{"formula": "gaseous Si(O)MeF", "case": "name: fluoro(methyl)oxosilicon", "xc": "binary-encounter-Bethe (BEB) theory on G0W0 levels//ωB97X-D3(BJ)", "remark": "not checked against measurements", "total electron impact ionisation cross-section at 12 eV [Å²]": 0.0750, "total electron impact ionisation cross-section at 15 eV [Å²]": 0.636, "total electron impact ionisation cross-section at 20 eV [Å²]": 2.22, "total electron impact ionisation cross-section at 30 eV [Å²]": 4.90, "total electron impact ionisation cross-section at 50 eV [Å²]": 7.43, "total electron impact ionisation cross-section at 70 eV [Å²]": 8.21}
{"formula": "gaseous IrF2Cl2", "case": "name: dichlorodifluoroiridium", "xc": "binary-encounter-Bethe (BEB) theory on G0W0 levels//ωB97X-D3(BJ)", "remark": "not checked against measurements", "total electron impact ionisation cross-section at 12 eV [Å²]": 0.0494, "total electron impact ionisation cross-section at 15 eV [Å²]": 1.24, "total electron impact ionisation cross-section at 20 eV [Å²]": 4.21, "total electron impact ionisation cross-section at 30 eV [Å²]": 8.69, "total electron impact ionisation cross-section at 50 eV [Å²]": 12.7, "total electron impact ionisation cross-section at 70 eV [Å²]": 13.8}
{"formula": "gaseous TaCl3Br2", "case": "name: dibromotrichlorotantalum", "xc": "binary-encounter-Bethe (BEB) theory on G0W0 levels//ωB97X-D3(BJ)", "remark": "not checked against measurements", "total electron impact ionisation cross-section at 12 eV [Å²]": 0.513, "total electron impact ionisation cross-section at 15 eV [Å²]": 3.74, "total electron impact ionisation cross-section at 20 eV [Å²]": 9.75, "total electron impact ionisation cross-section at 30 eV [Å²]": 17.0, "total electron impact ionisation cross-section at 50 eV [Å²]": 22.2, "total electron impact ionisation cross-section at 70 eV [Å²]": 22.8}